Computed values

- rh-In₂O₃: DFT (r2SCAN) formation energy -1.8 eV/atom; vs experimental value: formation enthalpy -925.92 kJ/mol (α, 298 K)
- TaWS3Se (space group C2/m): r2SCAN+rVV10 formation energy -1.0 eV/atom
- triclinic In₂AlGa₂As₅ (space group P1): DFT (PBEsol) formation energy -0.3 eV/atom
- chalcostibite CuSbS₂ (space group Pnma): DFT (PBEsol) formation energy -0.3 eV/atom; vs experimental value: formation enthalpy -119 kJ/mol (298 K, EMF)
- orthorhombic Li₂SrNb₂O₇ (space group Cmcm): RPBE (remark: doubtful: it includes the strain energy of another functional's geometry) formation energy -2.5 eV/atom
- monoclinic Mg₂Sn₂SiGeO₁₀ (space group Cm): DFT (r2SCAN) formation energy -2.2 eV/atom
- ScTaO4 (space group Cmmm): MACE-MPA-0 (machine-learned potential) formation energy -3.3 eV/atom
- rhombohedral PbCdTe₂ (space group R3m), 2D slab, 1 ML: DFT-LDA formation energy -0.1 eV/atom
- monoclinic PdNb₂S₃Se₃ (space group Cm): r2SCAN+D3(BJ) formation energy -0.9 eV/atom
- orthorhombic ordered BaSi₀.₅Ge₁.₅ (space group Imm2): optB88-vdW (remark: doubtful: it includes the strain energy of another functional's geometry) formation energy -0.5 eV/atom
- tetragonal RhAl₃ (space group P4/mmm): DFT (r2SCAN) (remark: doubtful: it includes the strain energy of another functional's geometry) formation energy -0.5 eV/atom
- rhombohedral TiAl₃O₆ (space group R3): SevenNet-0 (machine-learned potential) formation energy -2.9 eV/atom
- trigonal Hf₅TiN₆ (space group P-3m1): DFT (PBE) formation energy -1.7 eV/atom
- LiTi2O4 (space group Imm2): r2SCAN+D3(BJ) (remark: doubtful: it includes the strain energy of another functional's geometry) formation energy -3.1 eV/atom
- tetragonal Na₂InAgH₄O₄ (space group I-42m): DFT (r2SCAN) (remark: doubtful: it includes the strain energy of another functional's geometry) formation energy -1.0 eV/atom
- Hf3ZrS5Se3 (space group Cm): MACE-MPA-0 (machine-learned potential) (remark: doubtful: it includes the strain energy of another functional's geometry) formation energy -1.5 eV/atom
- monoclinic Li₂Sb₂SeS₃ (space group Pm): DFT (PBE) formation energy -0.6 eV/atom
- monoclinic Ti₃IrSi₄ (space group Pm): optB86b-vdW (remark: doubtful: it includes the strain energy of another functional's geometry) formation energy -0.6 eV/atom
- rhombohedral ordered Cd₀.₅Zn₀.₅S (space group R3m): MACE-MPA-0 (machine-learned potential) formation energy -0.7 eV/atom
- orthorhombic In₅Ga₂AlSb₈ (space group Amm2): DFT (r2SCAN) formation energy -0.2 eV/atom
- rhombohedral InAlO₃ (space group R32): DFT (PBEsol) formation energy -2.3 eV/atom
- tetragonal ordered W₀.₅Mo₀.₅O₃ (space group P4mm): SCAN formation energy -2.2 eV/atom
- In₅GaSe₆, 2D slab: MS2 (remark: doubtful: it includes the strain energy of another functional's geometry) formation energy -0.5 eV/atom
- orthorhombic MgZnGeO₄ (space group Imma): DFT (PBEsol) formation energy -2.1 eV/atom
- cubic La₄As₃N (space group Pm-3m): DFT (PBE) formation energy -1.3 eV/atom
- orthorhombic Hf₂NbTi₂C₅ (space group Imm2): PET-MAD-S 1.6 (machine-learned potential) formation energy -1.0 eV/atom
- orthorhombic TiWAl (space group Fmm2): WC (remark: doubtful: it includes the strain energy of another functional's geometry) formation energy -0.2 eV/atom
- monoclinic PbSiCSn (space group Cm): DFT-LDA formation energy 0.6 eV/atom
- tetragonal SrFe₂As₂ (space group I4/mmm): DFT (PBE) (remark: doubtful) formation energy -0.5 eV/atom
- TiSiC2 (space group P3m1): DFT (r2SCAN) (remark: doubtful: it includes the strain energy of another functional's geometry) formation energy -0.3 eV/atom
- AgAlTe2 (space group I-42d): DFT (PBEsol) formation energy -0.3 eV/atom
- rhombohedral InScAl₂O₆ (space group R3): SevenNet-l3i5 (machine-learned potential) formation energy -2.7 eV/atom